Calculated properties

When an O atom (neighbours Ga at 1.84 Å (which has 4 O), Ga at 1.85 Å (4 O), In at 2.16 Å (5 O); 2.94 Å from the defect) at an O vacancy (charge 0; the missing O was bonded to 2 Ga and 1 Zn; nearest metals Zn at 1.4 Å, Ga at 1.7 Å, Ga at 2.8 Å, Ga at 3.6 Å and In at 3.7 Å) in amorphous InGaZnO4 of low density (5.24 g/cm³) (1 eV broadening, energy scale calibrated to ZnO's measured peak) is calculated with r²SCAN with half a core hole (remark: such values missed their lab check; a learned potential made the glass), the O K-edge absorption onset at a cross section of 0.25 Mb is 532.53 eV, the O K-edge XAS centroid (528–548 eV) is 539.00 eV, the energy of the 1st of 2 peaks in the oxygen K-edge X-ray absorption spectrum is 535.1 eV and the O K-edge absorption peak energy (2nd of 2 peaks) is 538.0 eV.